Calculated properties

Calculations on the band of the Si-O stretch of OH bonded to Si (mixed with the bend of OH bonded to Si; motion of the slab's own bonds; one mode per cell) at the reacting site after the step O-H* + SiH2I2 → O-SiH2I* + HI on amorphous SiO2 with 4.1 OH per nm² (1.5 nm² cell) with rev-vdW-DF2 (remark: such values missed their lab check in r2SCAN+rVV10; one small patch, and a learned potential made the glass; the product may have lower forms) yield a harmonic frequency ω of 883 cm⁻¹.
With DFT-PBEsol, we obtain for the band of the wag of GeH2 bonded to two Si (mixed with the twist of GeH2 bonded to two Si; 2 modes per cell) at the reacting site before the step H* + H* → H2(g) (with one atom from each of two neighbouring top atoms that aren't dimerised (GeH-H and GeH-H); each site atom also has an outer H) on H:Si(001)-2×1 (A_cell = 2.4 nm²) an intensity-weighted mean harmonic frequency of 567 cm⁻¹.
With r2SCAN+rVV10, we obtain for the band of the O-H stretch of hydrogen-bonded OH2 bonded to Hf (3 modes per cell) on hydroxylated (-111) surface of monoclinic HfO2 with 2.3 terminal OH/nm², 2.3 bridging OH/nm² and 2.3 H2O/nm² (A_cell = 1.3 nm²) (remark: such values missed their lab check in r2SCAN+rVV10) an intensity-weighted mean harmonic frequency of 2874 cm⁻¹ and an ω_harm (D in place of H) of 2096 cm⁻¹.
Calculations on the band of the rock of NH2 bonded to Si (one mode per cell) at the reacting site before the step N-HfCl3* + NH3 → N-HfCl2(NH2)* + HCl (earlier: HfCl4 binds at N-H and loses Cl as HCl) on β-phase Si3N4 (0001) surface with areal densities of 6.0 NH2/nm² and 6.0 NH/nm² (A_cell = 1.5 nm²) with r2SCAN+rVV10 (remark: such values missed their lab check in r2SCAN+rVV10; less sure, as it couples to atoms that were held) yield a harmonic frequency ω of 811 cm⁻¹ and an ω_harm (D in place of H) of 690 cm⁻¹.